{"compound": "bare RuAl(110)", "system": "surface Al atom (bonded to 6 Ru and 4 Al, and to Hf of the adsorbate; 0.1 Å above the adsorbate-free surface's top heavy atom) beside intact adsorbed HfCp(NMe2)3, coverage 1.00 per nm²", "method": "r2SCAN+rVV10", "remark": "partly dissociated, with a bond stretched by over 18%; at best metastable, as a reacted form is lower", "smallest bond length d(Al–Ru) [angstrom]": 2.58, "longest Al–Ru bond length [angstrom]": 2.65, "Al-Al bond length (min) [angstrom]": 2.93, "longest Al-Al bond distance [angstrom]": 3.01, "length of the Al-Hf bond to the adsorbed species [angstrom]": 2.94}